r²SCANh predicts that CoAs2 (space group P21/c) (remark: doubtful: the step to a band edge, which was taken from another method's bands, may not hold here) has a calculated smallest direct gap of 0.758 eV. Measurements on it find a band gap of 0.35 eV (thermal gap, approximate).
PBE0 predicts that GaP (space group Fmm2, #42) has a calculated smallest direct gap of 2.540 eV. As measured, GaP (F-43m) has a smallest direct gap of 2.78 eV (298 K, at zone centre).
PBE+D3 gives La2Si3O9 (space group P63/m) a calculated smallest direct gap of 4.748 eV.
HSE06@PBE predicts that SnGe2Si2 (space group Cm) (+1.5% biaxial strain in the (001) plane) has a calculated smallest direct gap of 1.063 eV.
PBEsol0 predicts that La₅O₉Sc (space group Cm, #8) has a calculated smallest direct gap of 5.987 eV.
DFT-LDA gives Al₆AsSb₅ (space group Pm, #6) (+3% strain along the [100] axis, no transverse cell relaxation) a calculated smallest direct gap of 0.537 eV.
PBE0@PBE gives zinc-blende MgS a calculated smallest direct gap of 5.349 eV.
HSE06@PBE predicts that a free-standing 2D crystal of AsN₂Sb has a calculated smallest direct gap of 2.724 eV.